DFT results

Q: What does r2SCAN give for amorphous Zr62N38 (remark: a learned potential made the glass; some cells are partly ordered)?
A: The Kubo-Greenwood resistivity at 300 K is 275 micro-ohm cm.

Task: estimate the r²SCAN+rVV10 result for amorphous As37Te40Se23 (remark: a learned potential made the glass).
Answer: electronic contribution to the dielectric constant 13.4 and total static dielectric constant 22.1

Task: estimate the r²SCAN+rVV10 result for amorphous Ge29S71 (remark: a learned potential made the glass; this method failed its lab check; its conductivities tend to be low).
Answer: Allen–Feldman thermal conductivity κAF at T = 600 K 0.205 W/m-K

Task: estimate the r²SCAN+rVV10 result for a-Bi0.58Pb0.42O1.29 (remark: a learned potential made the glass; this method failed its lab check; its conductivities tend to be low).
Answer: Allen–Feldman thermal conductivity κAF at T = 100 K 0.213 W/m-K, Allen–Feldman thermal conductivity κAF at T = 150 K 0.275 W/m-K, Allen–Feldman thermal conductivity κAF at T = 200 K 0.319 W/m-K, Allen–Feldman thermal conductivity κAF at T = 250 K 0.348 W/m-K, Allen–Feldman thermal conductivity κAF at T = 400 K 0.392 W/m-K and Allen–Feldman thermal conductivity κAF at T = 500 K 0.405 W/m-K

Q: What does r2SCAN give for Co0.44Fe0.43B0.13 amorphous alloy (remark: a learned potential made the glass)?
A: The constant-volume specific heat (harmonic approximation, 100 K) is 0.236 kJ/(kg K), the constant-volume specific heat (harmonic approximation, 150 K) is 0.327 kJ/(kg K), the constant-volume specific heat (harmonic approximation, 200 K) is 0.379 kJ/(kg K), the constant-volume specific heat (harmonic approximation, 250 K) is 0.410 kJ/(kg K), the constant-volume specific heat (harmonic approximation, 300 K) is 0.430 kJ/(kg K) and the constant-volume specific heat (harmonic approximation, 400 K) is 0.452 kJ/(kg K).

Task: estimate the r²SCAN+rVV10 result for a-Ti0.35Zr0.06Te0.59O2 (remark: a learned potential made the glass).
Answer: electronic contribution to the dielectric constant 4.85 and total static dielectric constant 23.6

Q: What does r²SCAN+rVV10 give for Ge17Se48Te35 glass (remark: a learned potential made the glass)?
A: The density ρ is 4.80 g/cm3.

Q: What does r2SCAN give for Co0.5Fe0.36B0.14 amorphous alloy (remark: a learned potential made the glass)?
A: The constant-volume specific heat (harmonic approximation, 500 K) is 0.465 kJ/(kg K) and the constant-volume specific heat (harmonic approximation, 600 K) is 0.472 kJ/(kg K).

Task: estimate the r²SCAN+rVV10 result for a-SiOxNy (O:N = 70:30) (remark: a learned potential made the glass; the cells have voids).
Answer: density ρ 2.45 g/cm3

Task: estimate the r²SCAN with HSE06's shift result for a-Hf0.75Si0.25O2 (remark: a learned potential made the glass).
Answer: calculated Tauc-plot optical bandgap 5.694 eV and optical constant n at 633 nm 1.941

Q: What does r²SCAN+rVV10 give for a-Nb0.63Si0.24La0.13O2.25 (remark: a learned potential made the glass)?
A: The Cahill-Pohl minimum thermal conductivity at 300 K is 0.80 W/m-K, the Cahill-Pohl lower limit to the thermal conductivity at high T is 0.87 W/m-K, the longitudinal speed of sound is 4.52 km/s and the shear wave velocity is 2.44 km/s.

Task: estimate the r²SCAN+rVV10 result for a-Ta0.58Nb0.42O2.5 (remark: a learned potential made the glass).
Answer: density ρ 5.801 g/cm3, Young's modulus E 73.649 GPa, average cation coordination number 5.482, mean nearest-neighbour bond distance 1.947 Å and formation energy per atom (E_form) -2.935 eV atom⁻¹